DFT results

HSE06 run on SrNb6O16 in Cm finished: magnetic moment = 0.0 μB/atom
r2SCAN run on TbV2Fe10 in Immm (remark: 4f moments left out) finished: magnetic moment = 1.5 μB/atom [experiment: TbV2Fe10 (ThMn12 type, I4/mmm): saturation moment per atom = 0.609 μB (4.2 K)]
r2SCAN run on Mg2Sn2As3P in C2 finished: magnetic moment = 0.0 μB/atom
r2SCAN run on YbFe6Ge6 in P6/mmm finished: magnetic moment = 0.0 μB/atom
r2SCAN run on orthorhombic perovskite SrZrO3 in Pnma finished: magnetic moment = 0.0 μB/atom
r2SCAN run on Ag4SiO4 in P4_2/n finished: magnetic moment = 0.0 μB/atom
r²SCAN+rVV10 run on Ni4As3Se5 in R3 finished: magnetic moment = 0.1 μB/atom
r2SCAN run on Er5Si3 in P63/mcm (remark: 4f moments left out) finished: magnetic moment = 0.0 μB/atom